## amorphous SiO2 with 4.1 OH per nm², HfCl4 adsorbed, 1.45 nm² cell
r2SCAN+rVV10 results
remark: one patch of a glass that a learned potential made; the slab has a lower form
change in surface dipole moment per simulation cell upon adsorption (positive when its positive end faces outward): -0.67 e Å
adsorption-energy ZPE correction: 0.04 eV
harmonic-limit adsorption entropy at 250 °C, 1 bar: -182 J/(mol K)